uncovered W(110) vs. NH<sub>2</sub>/NH-terminated amorphous Si<sub>3</sub>N<sub>4</sub> (4.3 and 4.3 per nm² respectively), initial uptake of bis(ethylbenzene)molybdenum after the inhibitor trimethoxy(propyl)silane (100 Pa; a full layer wherever it stays), 10 Pa precursor partial pressure; transition-state theory on optB88-vdW//r2SCAN+rVV10 (no better than guessing on published processes) (remark: r2SCAN+rVV10 missed its lab check on sticking probabilities; first steps on ideal surfaces, not a film's selectivity; one patch of a glass that a learned potential made; the slab has a lower form; this approach missed its lab check on selectivity); log10 of the uptake rate ratio of W(110) to Si<sub>3</sub>N<sub>4</sub> at 150 °C: -3.8